Calculated properties

We ran rev-vdW-DF2 on GaB₃N₂As₂ [Imm2] and found that its average volume per atom is 15.8 A^3/atom.
We ran PET-MAD-S 1.6 (machine-learned potential) on Li₂MgGeTe₄ [I-4] and found that its enthalpy of formation is -0.75 eV per atom.
When WNbMo₄ [P-3m1] is calculated with PET-OMat-S (machine-learned potential), the average volume per atom is 16.2 A^3/atom.
When Heusler MnCo₂Sb is calculated with DFT (r2SCAN), the volumetric mass density is 9.180 g/cm³, the mean NN distance is 2.587 Å, the unit cell dimension a is 5.973 Å and the average Sb-site bond length (8 nearest neighbors) is 2.587 Å.